Calculated properties

r2SCAN gives Co substituting for Cu at the (112)[1-10] symmetric tilt grain boundary in θ-CuAl2 (1.21 solute atoms per nm²) (remark: may include another fault beside the boundary; a lower structure may exist) a minimum Co-Al internuclear distance of 2.38 Å, a minimum Co-Cu internuclear distance of 2.54 Å and an expansion normal to the boundary relative to the clean boundary of -0.03 Å.